Calculated properties

crystal & symmetry & case & theory & theoretical minimum vertical band gap [eV] \\
\hline
monoclinic In$_4$AlSb$_3$P$_2$ & #8 & +0.5% (001) biaxial strain & HSE06 & 0.719 \\
ScAlN2 & P2/m & - & DD-r2SCANH & 2.000 \\
orthorhombic BaSrCa$_2$Sn$_2$ & #31 & - & r2SCAN & 0.594 \\
HgZn2CdSSe3 & Cm & -0.75% biaxial strain in the (001) plane & BEEF-vdW & 0.283 \\
Li2BaSe2 & P-3m1 & on the lattice of Li2BaS2 & HSE06 & 3.650 \\
monoclinic CaSnS$_2$ & #11 & lattice fixed to that of SrSnS$_2$ & TASK & 1.410 \\
vacancy-ordered double perovskite Cs$_2$GeCl$_6$ & - & - & CAM-B3LYP & 6.672 \\
cubic Sn$_3$As$_4$ & #220 & - & r2SCAN & 0.283 \\